Calculated properties

* Mg and Ti co-doped wurtzite AlN (8.33% and 8.33% of cation sites, respectively), stress-free, one quasi-random Al40Mg4Ti4N48 cell, single domain: LDA (remark: the same calculation in r2SCAN+rVV10 missed its lab check) piezoelectric constant d33 9.9 pm/V, piezoelectric constant d31 -3.7 pm/V, piezoelectric constant d15 -2.9 pm/V, piezoelectric constant d33,f of a clamped film (along c) 6.82 pm/V
* w-Al0.67Sc0.33N with 8.33% P on the anion sublattice, stress-free, one quasi-random Al32Sc16P4N44 cell, single domain: PBEsol (remark: the same calculation in r2SCAN+rVV10 missed its lab check) piezoelectric constant d33 14.8 pm/V, piezoelectric constant d31 -5.5 pm/V, piezoelectric constant d15 -2.9 pm/V, piezoelectric constant d33,f of a clamped film (along c) 9.10 pm/V
* polar orthorhombic HfO2 (space group 29) with cation-site Ni at 9.38% and compensating O vacancies on 4.69% of the O sublattice, stress-free, one quasi-random Hf29Ni3O61 cell, single domain, axis 1 the long one and 3 along the polarization as counted from fluorite: r2SCAN (remark: not checked against measurements) piezoelectric constant d33 -1.5 pm/V, piezoelectric constant d31 -1.1 pm/V, piezoelectric constant d32 -1.3 pm/V, piezoelectric constant d15 0.0 pm/V, piezoelectric constant d24 13.3 pm/V, piezoelectric constant d33,f of a clamped film (along c) -2.29 pm/V
* Pca2₁ HfO2 with La on 6.25% and Ta on 6.25% of the cation sites, stress-free, one quasi-random Hf28La2Ta2O64 cell, single domain, axis 1 the long one and 3 along the polarization as counted from fluorite: HSE06 (remark: not checked against measurements) piezoelectric constant d33 -2.0 pm/V, piezoelectric constant d31 -5.6 pm/V, piezoelectric constant d32 -1.1 pm/V, piezoelectric constant d15 -4.2 pm/V, piezoelectric constant d24 6.0 pm/V, piezoelectric constant d33,f of a clamped film (along c) -3.78 pm/V
* polar orthorhombic (Pca21) Hf0.5Zr0.5O2 with Si on 6.25% of the cation sites, stress-free, one quasi-random Hf15Zr15Si2O64 cell, single domain, axis 1 the long one and 3 along the polarization as counted from fluorite: r2SCAN (remark: not checked against measurements; uncertain, as one strain is very soft) piezoelectric constant d33 -22.6 pm/V, piezoelectric constant d31 -37.6 pm/V, piezoelectric constant d32 8.2 pm/V, piezoelectric constant d15 -625.1 pm/V, piezoelectric constant d24 16.6 pm/V
* wurtzite Ga0.75Sc0.25N with Y on 8.33% of the cation sites, stress-free, one quasi-random Ga32Sc12Y4N48 cell, single domain: r2SCAN (remark: the same calculation in r2SCAN+rVV10 missed its lab check) piezoelectric constant d33 13.6 pm/V, piezoelectric constant d31 -5.2 pm/V, piezoelectric constant d15 -3.6 pm/V, piezoelectric constant d33,f of a clamped film (along c) 8.19 pm/V
* Li and Si co-doped wurtzite GaN (2.08% and 4.17% of cation sites, respectively), stress-free, one quasi-random Ga45Si2LiN48 cell, single domain: r²SCAN+rVV10 (remark: this method missed its lab check) piezoelectric constant d33 2.7 pm/V, piezoelectric constant d31 -1.4 pm/V, piezoelectric constant d15 -3.2 pm/V, piezoelectric constant d33,f of a clamped film (along c) 2.02 pm/V
* La-substituted wurtzite AlN (33.3% cation-site substitution), stress-free, one quasi-random Al32La16N48 cell, single domain: r²SCAN+rVV10 (remark: this method missed its lab check) piezoelectric constant d33 9.6 pm/V, piezoelectric constant d31 -5.7 pm/V, piezoelectric constant d15 -18.8 pm/V, piezoelectric constant d33,f of a clamped film (along c) 4.81 pm/V
* Pca21-phase ZrO2 doped with 6.25% Al and 6.25% Gd (cation-site basis) and containing 3.12% compensating O vacancies (O-site basis), stress-free, one quasi-random Zr28Al2Gd2O62 cell, single domain, axis 1 the long one and 3 along the polarization as counted from fluorite: r2SCAN (remark: not checked against measurements; a more distorted form of the stress-free polar phase is lower) piezoelectric constant d33 -3.9 pm/V, piezoelectric constant d31 -5.1 pm/V, piezoelectric constant d32 -1.9 pm/V, piezoelectric constant d15 -5.8 pm/V, piezoelectric constant d24 11.7 pm/V, piezoelectric constant d33,f of a clamped film (along c) -5.71 pm/V
* polar orthorhombic (Pca21) Hf0.5Zr0.5O2 with C on 3.12% of the cation sites, stress-free, one quasi-random Zr16Hf15CO64 cell, single domain, axis 1 the long one and 3 along the polarization as counted from fluorite: r²SCAN+rVV10 (remark: not checked against measurements) piezoelectric constant d33 -1.5 pm/V, piezoelectric constant d31 -2.5 pm/V, piezoelectric constant d32 -2.3 pm/V, piezoelectric constant d15 -2.6 pm/V, piezoelectric constant d24 6.5 pm/V, piezoelectric constant d33,f of a clamped film (along c) -3.05 pm/V
* wurtzite AlN with Dy on 33.3% of the cation sites, stress-free, one quasi-random Al32Dy16N48 cell, single domain: LDA (remark: the same calculation in r2SCAN+rVV10 missed its lab check) piezoelectric constant d33 18.7 pm/V, piezoelectric constant d31 -8.1 pm/V, piezoelectric constant d15 -5.8 pm/V, piezoelectric constant d33,f of a clamped film (along c) 9.50 pm/V
* Sr and Zr co-doped wurtzite AlN (4.17% and 4.17% of cation sites, respectively), stress-free, one quasi-random Al44Sr2Zr2N48 cell, single domain: r²SCAN+rVV10 (remark: this method missed its lab check) piezoelectric constant d33 7.1 pm/V, piezoelectric constant d31 -2.8 pm/V, piezoelectric constant d15 -3.4 pm/V, piezoelectric constant d33,f of a clamped film (along c) 5.12 pm/V
* Mg and Ge co-doped wurtzite AlN (16.7% and 16.7% of cation sites, respectively), stress-free, one quasi-random Al32Mg8Ge8N48 cell, single domain: PBEsol (remark: the same calculation in r2SCAN+rVV10 missed its lab check) piezoelectric constant d33 5.9 pm/V, piezoelectric constant d31 -2.6 pm/V, piezoelectric constant d15 -3.6 pm/V, piezoelectric constant d33,f of a clamped film (along c) 4.36 pm/V
* polar orthorhombic (Pca21) ZrO2 with La on 3.12% of the cation sites and Nb on 3.12% of the cation sites, stress-free, one quasi-random Zr30LaNbO64 cell, single domain, axis 1 the long one and 3 along the polarization as counted from fluorite: HSE06 (remark: not checked against measurements) piezoelectric constant d33 -1.9 pm/V, piezoelectric constant d31 -6.4 pm/V, piezoelectric constant d32 -2.2 pm/V, piezoelectric constant d15 -4.8 pm/V, piezoelectric constant d24 8.0 pm/V, piezoelectric constant d33,f of a clamped film (along c) -4.10 pm/V
* Nd-substituted wurtzite GaN (16.7% cation-site substitution), stress-free, one quasi-random Ga40Nd8N48 cell, single domain: r2SCAN (remark: the same calculation in r2SCAN+rVV10 missed its lab check) piezoelectric constant d33 5.2 pm/V, piezoelectric constant d31 -2.6 pm/V, piezoelectric constant d15 -5.2 pm/V, piezoelectric constant d33,f of a clamped film (along c) 3.32 pm/V
* wurtzite GaN with Ca on 25% of the cation sites and Ge on 25% of the cation sites, stress-free, one quasi-random Ga24Ca12Ge12N48 cell, single domain: r²SCAN+rVV10 (remark: this method missed its lab check) piezoelectric constant d33 7.7 pm/V, piezoelectric constant d31 -3.5 pm/V, piezoelectric constant d15 -3.5 pm/V, piezoelectric constant d33,f of a clamped film (along c) 4.65 pm/V
* aluminum-doped wurtzite Zn0.67Mg0.33O (8.33% of the cation sites) with 4.17% compensating cation vacancies, stress-free, one quasi-random Zn26Mg16Al4O48 cell, single domain: r2SCAN (remark: the same calculation in r2SCAN+rVV10 missed its lab check) piezoelectric constant d33 21.6 pm/V, piezoelectric constant d31 -8.8 pm/V, piezoelectric constant d15 -10.2 pm/V, piezoelectric constant d33,f of a clamped film (along c) 10.56 pm/V
* Ca and Sn co-doped wurtzite AlN (4.17% and 4.17% of cation sites, respectively), stress-free, one quasi-random Al44Ca2Sn2N48 cell, single domain: PBEsol (remark: the same calculation in r2SCAN+rVV10 missed its lab check) piezoelectric constant d33 7.0 pm/V, piezoelectric constant d31 -2.9 pm/V, piezoelectric constant d15 -3.7 pm/V, piezoelectric constant d33,f of a clamped film (along c) 5.03 pm/V
* wurtzite Ga0.75Sc0.25N with B on 12.5% of the cation sites, stress-free, one quasi-random Ga30Sc12B6N48 cell, single domain: r2SCAN (remark: the same calculation in r2SCAN+rVV10 missed its lab check) piezoelectric constant d33 12.5 pm/V, piezoelectric constant d31 -4.7 pm/V, piezoelectric constant d15 -1.9 pm/V, piezoelectric constant d33,f of a clamped film (along c) 8.08 pm/V
* Be and Hf co-doped wurtzite GaN (25% and 25% of cation sites, respectively), stress-free, one quasi-random Ga24Be12Hf12N48 cell, single domain: HSE06 (remark: the same calculation in r2SCAN+rVV10 missed its lab check) piezoelectric constant d33 10.7 pm/V, piezoelectric constant d31 -3.6 pm/V, piezoelectric constant d15 0.1 pm/V, piezoelectric constant d33,f of a clamped film (along c) 7.49 pm/V
* Ca and Si co-doped wurtzite Al0.75Sc0.25N (2.08% and 2.08% of cation sites, respectively), stress-free, one quasi-random Al34Sc12SiCaN48 cell, single domain: HSE06 (remark: the same calculation in r2SCAN+rVV10 missed its lab check) piezoelectric constant d33 14.0 pm/V, piezoelectric constant d31 -5.3 pm/V, piezoelectric constant d15 -2.9 pm/V, piezoelectric constant d33,f of a clamped film (along c) 8.65 pm/V
* Zn and Sn co-doped wurtzite AlN (25% and 25% of cation sites, respectively), stress-free, one quasi-random Al24Zn12Sn12N48 cell, single domain: HSE06 (remark: the same calculation in r2SCAN+rVV10 missed its lab check) piezoelectric constant d33 5.8 pm/V, piezoelectric constant d31 -2.6 pm/V, piezoelectric constant d15 -4.4 pm/V, piezoelectric constant d33,f of a clamped film (along c) 4.18 pm/V
* wurtzite AlN with Ga on 16.7% of the cation sites and Gd on 16.7% of the cation sites, stress-free, one quasi-random Al32Ga8Gd8N48 cell, single domain: HSE06 (remark: the same calculation in r2SCAN+rVV10 missed its lab check) piezoelectric constant d33 7.5 pm/V, piezoelectric constant d31 -3.3 pm/V, piezoelectric constant d15 -4.3 pm/V, piezoelectric constant d33,f of a clamped film (along c) 5.03 pm/V
* polar orthorhombic (Pca21) Hf0.5Zr0.5O2 with Ti on 6.25% of the cation sites, stress-free, one quasi-random Hf15Zr15Ti2O64 cell, single domain, axis 1 the long one and 3 along the polarization as counted from fluorite: HSE06 (remark: not checked against measurements) piezoelectric constant d33 -2.2 pm/V, piezoelectric constant d31 -9.2 pm/V, piezoelectric constant d32 -2.2 pm/V, piezoelectric constant d15 -7.9 pm/V, piezoelectric constant d24 5.8 pm/V, piezoelectric constant d33,f of a clamped film (along c) -4.46 pm/V